First-principles data

r²SCAN+rVV10 run on H2S adsorbed on bare β-Ga2O3(010), coverage 0.73 per nm², intact (remark: the surface is metastable, as it has a lower form; at best metastable, as a reacted form is lower in r2SCAN+rVV10) finished: net Bader charge of the adsorbate = 0.14 e, adsorption-induced change in vacuum level, ΔE_vac = -0.16 eV
transition-state theory on r²SCAN+rVV10 run on methylated amorphous SiO₂ with 2.8 Si-CH₃/nm² and 1.4 OH/nm² (model of SiOCH), H2 adsorbed on a full inhibitor layer of methanesulfonic acid (bound by MeSO3H + OH* → CH3SO3* + H2O; 0.7 per nm²), 1.45 nm² slab cell, gas phase at 10 Pa (remark: this method missed its lab check on layers' densities and losses; one patch of a glass that a learned potential made; the slab may have a lower form) finished: log10 of the equilibrium fractional coverage by the intact molecule at 250 °C, ignoring reactions = -6.9
PBEsol on r²SCAN geometries run on single interstitial Ru atom in a-HfAl₂O₅, charge 0 e, most stable site in each amorphous cell, cell-averaged (remark: not checked against measurements; a learned potential made the glass; the glass settled further in some cells) finished: formation energy with μ_Ru = E(bulk Ru) = 3.58 eV, solution energy referenced to the isolated Ru atom = -4.18 eV
HSE06-D3(BJ)//r²SCAN+rVV10 run on chlorinated monoclinic HfO2(-111), with 9.2 Cl per nm², reaction Hf* + 4 Cl* + 2 CH3OH(g) → Hf vacancy + HfCl2(OCH3)2(g) + 2 HCl(g) at a top Hf atom (originally bonded to 4 O and 3 Cl), 1.31 nm² cell (remark: r2SCAN+rVV10 missed its lab check on which materials etch; includes the strain of a crowded layer; may include a rearrangement of the surface) finished: energy of the overall reaction per atom removed = 2.18 eV
r²SCAN on HSE06 geometries run on 4H-SiC (space group P63mc), P on Si's site next to a vacancy of Si, 4H polytype, charge -1, spin 1, on the hexagonal site of Si and the quasi-cubic site of Si, about Cs symmetry, nucleus: P with 4 C at 1.69 to 1.86 Å, part of the defect, 3.73 Å from the atom with the most spin finished: net spin within the atom's Voronoi cell = -0.001 electrons
HSE06 on r²SCAN geometries run on In-Zn-O in the amorphous phase (In:Zn at. ratio 1:3), O atom (bonded to 1 In and 3 Zn; 3.04 Å from the defect) at interstitial H (charge +1; as a hydroxyl; nearest metals Zn at 2.1 Å, Zn at 2.4 Å, In at 2.6 Å, In at 2.7 Å and Zn at 2.7 Å) (remark: such values missed their lab check; a learned potential made the glass; includes a lasting rearrangement of the glass; the sign means little, as η is near 1) finished: NQCC C_Q for ¹⁷O = 1.25 MHz
HSE06 ΔSCF on r²SCAN+rVV10 geometries run on bare wurtzite ZnO(10-10), Cl atom (bonded to 2 Zn of the surface) of the adsorbed product of the step HfCl4 → HfCl3* + Cl*, coverage 0.75 per nm² (remark: not checked against measurements; the product may have lower forms) finished: Cl 2p3/2 CLS vs. Hf-bonded Cl in gas-phase HfCl₄ = -2.65 eV
rev-vdW-DF2 run on elementary step *SiH₂ → *SiH + *H on tetragonal-phase MoSi₂(110) with mixed Mo/Si termination (remark: not checked against measurements) finished: energy change of the surface reaction, each species adsorbed on its own = 0.09 eV
transition-state theory on ωB97M-V//r²SCAN+rVV10 run on Si₀.₅Ge₀.₅(100)-(2×1) with its dimer atoms each bearing one H, etch step (*Si)GeF3 + HF(g) + H2O(g) → *SiH + GeF4(g) + H2O(g) (HF breaking the last Ge-Si back bond, with H2O as the proton's relay; once the site has reacted with 2 HF), four-coordinate germanium site, initial bond distances 1.72, 1.74 and 1.74 Å to fluorine and 2.39 Å to silicon, 1.22 nm² cell (remark: r2SCAN+rVV10 missed its lab check on barriers; one random arrangement of the alloy) finished: log10 of the rate constant (s⁻¹) from the adsorbed state at 25 °C = -26.8, log10 of the rate constant (s⁻¹) from the adsorbed state at 250 °C = -10.5, log10 of the rate constant (s⁻¹) from the adsorbed state at 600 °C = -1.8
r²SCAN + spin-orbit coupling + Boltzmann transport with a constant relaxation time run on Ca₅Ge₃ (space group I4/mcm, tetragonal), at the r2SCAN equilibrium geometry (remark: the same calculation in r2SCAN missed its lab check on Hall coefficients for a constant mean free path; the structure isn't fully relaxed; its Fermi surface is small, so slight doping could change this greatly; a component's sign depends on the scattering that is assumed) finished: ordinary Hall effect (OHE) coefficient in a weak a-axis magnetic field at 295 K (negative for electrons) = -189 ×10⁻¹⁰ m³/C, ordinary Hall resistivity per unit field ρ_H/B at 295 K for weak B along c (negative for electron-like conduction) = -274 ×10⁻¹⁰ m³/C, direction-averaged ordinary low-field Hall coefficient R_H at 295 K (negative for electrons) = -217 ×10⁻¹⁰ m³/C
PBEsol run on Zr₃Rh₅ (space group Cmcm, orthorhombic), structure optimized with r2SCAN, axes chosen so that a > c > b finished: ballistic conductance per unit area across the (111) plane = 0.302 ×10¹⁵ S/m²
DD-r²SCAN run on ZB gallium monoarsenide, V_Ga, total spin moment of 3 μB in the 0 charge state and 2 μB in the -1 charge state (remark: the spin is unsure) finished: acceptor ionization energy (-1/0) = 0.23 eV, charge-state transition level (-1/0) under the CBM = 1.12 eV
RPBE//rev-vdW-DF2 run on the reaction CH2CN* + O* → CHCN* + OH* on Ni(111) (remark: not checked against measurements) finished: energy change of the surface reaction, each species adsorbed on its own = 0.41 eV
r²SCAN+rVV10 run on bare Cu(111), HfCl4 adsorbed on a full inhibitor layer of trichloro(propyl)silane (bound by Si(nPr)Cl3 → SiC3H7Cl2* + Cl*; 2.0 per nm²), less one molecule per cell,, 1.48 nm² cell finished: shortest adsorbate–surface Cl–Cu distance (Cl of the adsorbate, Cu of the surface) = 2.41 Å, shortest adsorbate–surface Hf–Cu distance (Hf of the adsorbate, Cu of the surface) = 2.92 Å, closest approach of the molecule's Hf to any inhibitor Cl atom = 2.47 Å, height of the precursor Hf atom above the topmost heavy atom of the undisturbed layer = -1.6 Å, net Bader charge of the adsorbed molecule = -0.09 e
LAK on r²SCAN geometries run on a-InGaZnO₄ at a low density of 5.24 g/cm³, O atom (bonded to 3 In and 1 Zn; 3.11 Å from the defect) at an O vacancy holding two H (charge 0; as two H on metals; the missing O was bonded to 2 Ga and 1 Zn; nearest metals Ga at 1.9 Å, Zn at 2.1 Å, Ga at 2.2 Å, In at 3.4 Å and Ga at 3.7 Å) (remark: such values missed their lab check; a learned potential made the glass) finished: NQCC C_Q for ¹⁷O = 3.41 MHz
CCSD(T)//ωB97X-D3(BJ) run on the gas-phase dissociative electron attachment e⁻ + HfO2 → HfO⁻ + O (remark: not checked against measurements) finished: thermochemical threshold E_th(0 K) = 4.73 eV
ωB97X-D3(BJ) run on gaseous InMe2(OCH2CF3)⁻, doublet, anion of: dimethyl(2,2,2-trifluoroethoxo)indium finished: Hirshfeld spin population on the 2,2,2-trifluoroethoxo ligand = 0.06
rev-vdW-DF2 run on *CH₂NH decomposition to *CH₂ + *NH over the Si-terminated (021) facet of ZrSi₂ (lattice constants c < a < b) (remark: this method missed its lab check) finished: reaction barrier measured from the adsorbed reactant = 0.83 eV, energy of the activated complex relative to the reactant in the gas phase = -1.11 eV
r2SCAN run on Lu/Ta co-substituted Pca2₁ ZrO₂ (Lu on 6.25% of cation sites, Ta on 6.25% of cation sites), zero external stress, one special quasi-random Zr₂₈Lu₂Ta₂O₆₄ cell, domain-wall-free switching with interchange of the spacer and polar layers (remark: not checked against measurements; another path to the same state is lower) finished: ferroelectric switching energy barrier = 67.8 meV per formula unit
optB88-vdW//rev-vdW-DF2 run on CH₃CCHC(CH₂)O* → CH₃CCHCCH₂* + O* on Co/Si-terminated CoSi(100) (remark: the same calculation in rev-vdW-DF2 missed its lab check) finished: reaction barrier measured from the adsorbed reactant = 0.91 eV
PBEsol run on Si/Sn co-substituted Pca2₁ HfO₂ (Si on 3.12% of cation sites, Sn on 3.12% of cation sites), fully relaxed, single Hf₃₀SiSnO₆₄ SQS (remark: not checked against measurements) finished: isotropic aggregate bulk modulus, (K_V + K_R)/2 = 194 GPa, G_VRH = 100 GPa
LDA run on wurtzite ZnO with Ca on 8.33% of the cation sites, (0001) film at +2% biaxial strain, one quasi-random Zn44Ca4O48 cell, single domain (remark: the same calculation in r2SCAN+rVV10 missed its lab check) finished: d33,f along the film normal = 11.30 pm/V
rev-vdW-DF2 run on a vacancy of B beside an adatom of H in free-standing monolayer h-BN (remark: such values missed their lab check) finished: acceptor ionization energy (-1/0) = 1.42 eV, ε(0/-1) vs. vacuum = -4.55 eV
RPBE//rev-vdW-DF2 run on dissociation of Al(Me-amd)(CH₃)* into Al(Me-amd)* and CH₃* on Al/Co-terminated CoAl(110), Me-amd: N,N'-dimethylacetamidinate (remark: this method puts whole depositions too far uphill) finished: energy change of the surface reaction, each species adsorbed on its own = -0.64 eV